Ge3Se4 (110) surface [C2/m], thickness t = 10.7 Å by DFT-LDA -> density of states within about 0.2 eV of the Fermi energy 0.227 states/eV per atom